Task: estimate the r2SCAN+rVV10 result for Bi3 Ni1 Sr1 in Pmn21.
Answer: plasma energy ħω_p 3.59 eV, rms band velocity at the Fermi level 5.11 ×10⁵ m/s, λ × ρ0 21.5 ×10⁻¹⁶ Ω m², smallest intraband plasma frequency 3.32 eV, ħω_p (max) 3.80 eV and ρλ product along the best axis 18.7 ×10⁻¹⁶ Ω m²